{"formula": "amorphous InGaZnO4 generated with a cooling rate of 270 K/ps", "case": "O atom (bonded to 2 In and 2 Zn; 3.63 Å from the defect) at an O vacancy (charge 0; the missing O was bonded to 2 In, 1 Ga and 1 Zn; nearest metals Ga at 1.5 Å, Zn at 2.2 Å, In at 2.3 Å, In at 2.8 Å and Ga at 3.3 Å)", "xc": "HSE06 on r²SCAN geometries", "remark": "such values missed their lab check; a learned potential made the glass", "¹⁷O C_Q [MHz]": -3.26}